a near-interface Ga dangling bond with three N back-bonds at HfO2/GaN(0001) (0.7 Å into the GaN from interface 1, the Ga face, (0001), of GaN against HfO2, total charge 0, reaction: Ga• + HF → Ga-F + H) was studied in r2SCAN+rVV10 (remark: one path at one site in one model; not checked against measurements), where its ΔE_rxn (separated reactants → separated products) equals -0.04 eV.
a dangling bond on an As atom back-bonded to one As, one Ga and one In, near the interface between Al2O3 and In0.5Ga0.5As(001) terminated by As (1.4 Å into the In0.5Ga0.5As from interface 2, the lower As-terminated (001) face of In0.5Ga0.5As against Al2O3, total charge 0, reaction: As• + HF → As-F + H) was studied in hybrid DFT (HSE06) (remark: one path at one site in one model; the dangling bond's spin starts on another atom; not checked against measurements), where its ΔE_rxn (separated reactants → separated products) equals 2.02 eV.
an In dangling bond (backed by two As and one O) near the interface of HfO2 on In-terminated InAs(001) (0.3 Å into the InAs from interface 1, the upper cation-terminated (001) face of InAs against HfO2, total charge 0, reaction: In• + HCl → In-Cl + H) was studied in RPBE (remark: one path at one site in one model; not checked against measurements), where its ΔE_rxn (separated reactants → separated products) equals 1.89 eV.
Within HISS, a Si dangling bond back-bonded to two O and one Ge near the SiO2/Ge(001) interface (1.1 Å into the amorphous SiO2 from interface 2, total charge 0, reaction: Si• + HF → Si-F + H) (remark: one path at one site in one model; not checked against measurements) is found to have a ΔE_rxn (separated reactants → separated products) of -0.65 eV.
Within RPBE, an In dangling bond with two P and one O back bonds near the interface between Al2O3 and In-terminated InP(001) (0.4 Å into the InP from interface 2, the lower cation-terminated (001) face of InP against Al2O3, total charge 0, reaction: In• + HCl → In-Cl + H) (remark: one path at one site in one model; may include a change elsewhere in the stack; not checked against measurements) is found to have a ΔE_rxn (separated reactants → separated products) of 1.47 eV.
Within hybrid DFT (HSE06), a near-interface Ga dangling bond backed by three N, SiO2 on the polar faces of GaN (0.7 Å into the GaN from interface 1, the Ga face, (0001), of GaN against SiO2, total charge 0, reaction: Ga• + HCl → Ga-Cl + H) (remark: one path at one site in one model; an end point may not be fully relaxed; not checked against measurements) is found to have a ΔE_rxn (separated reactants → separated products) of 0.92 eV.
Within r2SCAN+rVV10, a germanium dangling bond with two Si back-bonds and one Ge back-bond near the SiO2/Si0.75Ge0.25(001) interface, Si0.75Ge0.25 relaxed (1.4 Å into the Si0.75Ge0.25 from interface 1, total charge 0, reaction: Ge• + HF → Ge-F + H) (remark: one path at one site in one model; not checked against measurements) is found to have a ΔE_rxn (separated reactants → separated products) of 1.25 eV.
a near-interface N dangling bond with mixed back bonds (two Si, one Ga) for Si3N4 on polar-oriented Al0.25Ga0.75N (1.1 Å into the amorphous Si3N4 from interface 1, the metal face, (0001), of Al0.25Ga0.75N against Si3N4, total charge 0, reaction: N• + H2 → N-H + H) was studied in hybrid DFT (HSE06) (remark: one path at one site in one model; not checked against measurements), where its ΔE_rxn (separated reactants → separated products) equals 0.34 eV.